| Formula | Symmetry | Case | Theory | Remark | Result |
|---|---|---|---|---|---|
| Sn(NMe2)4 adsorbed on bare W(110) | - | coverage 0.88 per nm², reacted: split into SnC4H12N2 (on W) and 2 × C2H6N (on W), 2 Sn-N bonds opened | vdW-DF2 | the same calculation in r2SCAN+rVV10 missed its lab check; other products may be lower | reactive adsorption energy from the gas (negative if exothermic) -4.49 eV |
| 4H-carborundum | - | Gd incorporated on the Si sublattice (Gd(Si)), 2a site, CN = 4 (C), d_avg = 1.88 Å | DFT (r2SCAN) | the spin is unsure | unpaired electrons outside 4f shells (charge +1) 2; unpaired electrons outside 4f shells (charge 0) 1; unpaired electrons outside 4f shells (charge -1) 0.0 |
| SiF3N(CH3)2 on the Si-terminated IrSi(011) surface (axes b < a < c) | - | - | optB88-vdW//rev-vdW-DF2 | the same calculation in rev-vdW-DF2 missed its lab check on binding energies | harmonic free energy of adsorption at 10 Pa (200 °C) 0.41 eV; harmonic free energy of adsorption at 10 Pa (300 °C) 0.70 eV; harmonic free energy of adsorption at 10 Pa (400 °C) 0.98 eV |
| Ru at the Σ27(115)[1-10] STGB in fcc Cu | - | Γ = 1/1.00 atoms/nm² | RPBE | only its sign in r2SCAN was checked against measurements | Rice-Wang change in the work of separation per solute atom (negative if embrittling) (solute at its most stable site on either fracture surface) 0.08 eV |
| the aqueous equilibrium [Pd(OH)4(H2O)2] ⇌ [Pd(OH)5(H2O)]⁻ + H⁺ | - | - | r2SCAN-D4/SMD//B3LYP-D4 with 12 explicit outer waters | the same calculation in ωB97M-V/SMD missed its lab check; the method's mean absolute error on like measurements is 2.6 log units | pKa at 25 °C 3.2 |
| InGaZnO4 in the amorphous state | - | O atom (bonded to 1 Ga and 3 Zn; 2.26 Å from the defect) at an O vacancy (charge +2; the missing O was bonded to 1 In, 1 Ga and 2 Zn; nearest metals Ga at 2.0 Å, Zn at 2.1 Å, Zn at 2.2 Å, In at 2.4 Å and Ga at 3.5 Å) | HSE06 on r2SCAN geometries | such values missed their lab check; a learned potential made the glass | quadrupole coupling C_Q of ¹⁷O -3.22 MHz |
| a-HfO2 slab with 6.7 surface OH per nm² | - | reaction Hf(NMe2)4 → HfC8H24N4(H)* (in which the surface's O-H bond parts, with what it took from the surface in brackets; Hf(NMe2)4 = tetrakis(dimethylamido)hafnium) at a full inhibitor layer of (dimethylamino)trimethylsilane (bound by SiMe3(NMe2) + H* → SiC3H9* + C2H7N; 2.5 per nm²), less one molecule per cell,, 1.19 nm² slab cell, gas phase at 10 Pa | transition-state theory on rev-vdW-DF2//r2SCAN+rVV10 | not checked against measurements; from a constrained structure, not a true saddle; one patch of a glass that a learned potential made; with estimated vibrations | log10 of the rate constant of the reaction from the adsorbed state in s⁻¹ (250 °C) 6.7 |
| OSG (SiCOH) with one methyl group per three Si atoms (modeled as Si30C10O55H30) | - | one Kr atom, TS geometry at one supercell's bottleneck, centred 1.23 Å from the nearest atom of the empty host, with a closest Kr–H contact of 2.73 Å | r2SCAN+rVV10 | the glass is a bond-switching model | harmonic wavenumber of the guest with the glass held still (highest mode) 120 cm-1; harmonic wavenumber of the guest with the glass held still (2nd highest mode) 60 cm-1 |
| In-Ga-O in the amorphous phase (In:Ga at. ratio 1:1) | - | In atom (bonded to 6 O; to 5 O without the defect; 2.75 Å from the defect) at an O vacancy holding two H (charge +2; as one H on metal and a hydroxyl; the missing O was bonded to 2 In and 1 Ga; nearest metals Ga at 1.9 Å, In at 2.3 Å, In at 2.3 Å, Ga at 3.6 Å and In at 3.7 Å) | DFT (r2SCAN) | not checked against measurements; a learned potential made the glass; without the cell's charged background, about 0.2 eV higher per unit of positive charge; with the core hole its sign may differ | initial-state In 1s binding-energy shift (relative to its element's mean in the defect-free film) 0.50 eV; initial-state In 1s binding-energy shift (relative to the same atom without the defect) 0.53 eV |
| rearranged form of bare β-Ga2O3(010), after replacing 7.3 O per nm² by S | - | 1.37 nm² surface cell | r2SCAN+rVV10 | a rebuilt layer, which a real surface needn't reach | highest occupied level of the slab's upper half (relative to vacuum) -6.40 eV; lowest unoccupied level of the slab's upper half (relative to vacuum) -3.71 eV |
| In2O3 in the amorphous state | - | O atom (bonded to 3 In; 3.09 Å from the defect) at an O vacancy holding one H (charge +1; as H on metal; the missing O was bonded to 4 In; nearest metals In at 2.0 Å, In at 2.5 Å, In at 2.6 Å, In at 3.0 Å and In at 3.7 Å) | LAK on r2SCAN geometries | such values missed their lab check; a learned potential made the glass | quadrupole coupling C_Q of ¹⁷O 4.21 MHz |
| ZnTe (zinc telluride) | F-43m | 90° Shockley partial dislocation, dislocation with b = 1/6⟨112⟩ lying along ⟨110⟩ in the (111) slip plane, lowest-lying core structure located, periodic dipole model, 20 Å between cores | dielectric-dependent r2SCAN hybrid on r2SCAN geometries | not checked against measurements; the cell has little or no gap, so it may not be converged; an electronic state is unsure | line energy (core, elastic and stacking fault parts, mean of the Te and Zn cores) 0.456 eV/Å |
| 4H polytype of SiC (P6₃mc) in which nitrogen occupies 1.56% of the carbon sites (7.6×10²⁰ dopants per cm³) | - | neutral impurity under periodic boundary conditions, cubic-like (k) site surrounded by 4 Si, site-symmetry group 3m, cell held at the undoped r2SCAN lattice, without spin-orbit coupling | TASK on r2SCAN geometries | not checked against measurements; another form is close in energy, and other methods may prefer it | band velocity relative to the undoped band's (corrected for the array's band folding, at the Fermi surface) 1.01; spectral weight kept by the unfolded band (at the Fermi surface) 96 %; share of the band on N (at the Fermi surface) 3.4 %; share of the band on the replaced atom before doping (at the Fermi surface) 0.8 % |
| krypton–technetium neutral-atom pair in isolation | - | lowest state found, referenced to the free atoms | scalar-relativistic ωB97M-V | not checked against measurements | interaction energy (0.7 Å apart) 752.3 eV; interaction energy (0.8 Å apart) 471.7 eV; interaction energy (0.9 Å apart) 301.4 eV; interaction energy (1 Å apart) 193.4 eV; interaction energy (1.1 Å apart) 125.0 eV; interaction energy (1.2 Å apart) 81.98 eV |
| bare β-Si3N4(10-10) | - | etch step SF4(g) → F (on 1 Si) + SF3 (on 2 N), with the surface's N-Si and N-Si parted (SF4 breaking its S-F bond), 1.32 nm² cell | HSE06-D3(BJ)//r2SCAN+rVV10 | not checked against measurements | reaction energy (from the separated reactants to the product) -4.28 eV |
| Be-Sn co-doped wurtzite AlN with 25% Be and 25% Sn on the cation sites | - | fully relaxed, single Al24Be12Sn12N48 SQS | DFT (r2SCAN) | the same calculation in r2SCAN+rVV10 missed its lab check | electromechanical coupling kt² 6.6 % |